Simulation summary

* BeCdZn2Se4 [R3m, no. 160]: PBEsol hole effective mass (harmonic mean over directions) 0.315 m_e, arithmetic mean of the Voigt and Reuss shear moduli 25.85 GPa, isotropic Young's modulus in the Voigt–Reuss–Hill (VRH) scheme 68.18 GPa, elastic constant C11 97.53 GPa, elastic constant C12 42.22 GPa
* Cd2HgZnTe4 [R3m, no. 160]: r2SCAN average volume per atom 34 Å³ per atom
* Hf2Ge [I4/mcm, no. 140]: PET-MAD-S 1.6 (machine-learned potential) average volume per atom 19 Å³ per atom
* MoSTe [Cm, no. 8]: rVV10 theoretical bandgap 0.7 eV
* zinc silicate phase III, ε_biax = +1% in the (010) plane, all other strains zero: r2SCAN theoretical minimum direct energy gap 3.327 eV; vs experiment: unstrained Zn2SiO4 (willemite, R-3): band gap = 5.4 eV
* CuAl [P6/mmm, no. 191], with the lattice vectors of NiAl: r2SCAN-L density of electronic states g(E) within roughly 0.2 eV on either side of the Fermi level 0.272 states/eV per atom
* kesterite-type copper zinc germanium sulfide, ε_biax = +3% in the (100) plane, all other strains zero: r2SCAN energy relative to the unstrained structure 17.65 meV per atom, mean in-plane stress σ∥ (positive = tensile) 4.744 GPa
* RbSrBi [P4/nmm]: WC average volume per atom 47 Å³ per atom
* Mg2SrWO6 [C2/m, no. 12], with the lattice vectors of Cd2SrWO6: DD-RSH-CAM+SOC theoretical minimum direct energy gap 5.216 eV
* NbRuRhAl [I-4m2]: PBEsol lowest zone-centre optic mode frequency (negative when imaginary) 158.9 1/cm
* AlB2N3 [Cmc2_1, no. 36], at p = 8 GPa: HSE06 theoretical minimum direct energy gap 6.083 eV
* In2CS [P-4m2, no. 115]: PBEsol (remark: doubtful) average electron effective mass 0.05 m_e
* ScAu4In [Cmmm, no. 65]: HSE06 average volume per atom 18 Å³ per atom
* In4AlSb3P2 [Cm, no. 8], +1% (001) biaxial strain: r2SCAN largest Al–ligand distance in the first coordination shell 2.692 Å, (001) out-of-plane strain -0.973 %
* Rb2N3I [P4/mbm]: SevenNet-l3i5 (machine-learned potential) ΔEf -0.7 eV atom⁻¹
* Au2ZnGeS4 [I-42m, no. 121]: HSE06 ΔEf -0.3 eV atom⁻¹
* CuAu2Zn [I-4m2]: WC density of electronic states g(E) within roughly 0.2 eV on either side of the Fermi level 0.299 states/eV per atom, Fermi-surface average of vF 11.15 10⁵ m/s
* SrCr2C2 [I4/mmm, no. 139]: N12 lowest zone-centre optic mode frequency (negative when imaginary) 100.7 1/cm
* TaReS3Te [P3m1, no. 156]: rVV10 spin polarization P close to the Fermi level -5.19 %, arithmetic mean of the Voigt and Reuss shear moduli 18.26 GPa, isotropic Young's modulus in the Voigt–Reuss–Hill (VRH) scheme 48.72 GPa, elastic constant C11 123.9 GPa, elastic constant C12 78.85 GPa, elastic constant C13 9.67 GPa
* AuAg2Zn [C2/m, no. 12]: LDA average volume per atom 16 Å³ per atom
* Cu4Al3GaGe4 [I4mm, no. 107]: PBEsol average volume per atom 15 Å³ per atom
* InB4N3P2 [Cm, no. 8]: PBEsol theoretical density 4.392 g/cm³, average nearest-neighbor distance 1.719 Å, cell parameter a 10.93 Å, unit-cell edge length b 2.692 Å, lattice parameter c 8.387 Å, lattice parameter β (conventional cell) 126.6 deg
* Cd2GeSe4 [I-4, no. 82]: LDA ΔEf -0.4 eV atom⁻¹
* Ta10AgAu [C2/m, no. 12]: HSE06 density of electronic states g(E) within roughly 0.4 eV on either side of the Fermi level 0.738 states/eV per atom